Simulation summary

At the HSE06 hybrid DFT level, Al$_3$Rh [Cmcm, no. 63] shows a density of electronic states g(E) within roughly 0.2 eV on either side of the Fermi level of 0.270 states/eV per atom.